Calculated properties

A Zn atom (bonded to 4 O at 1.93 to 2.10 Å) in amorphous InGaZnO₄ with a low mass density of 5.53 g cm⁻³ (defect-free, quenched sample 3) was studied in r2SCAN (remark: such values missed their lab check; a learned potential made the glass), where its ⁶⁷Zn quadrupole coupling constant (C_Q) equals 21.2 MHz and its quadrupolar asymmetry parameter ηQ equals 0.33.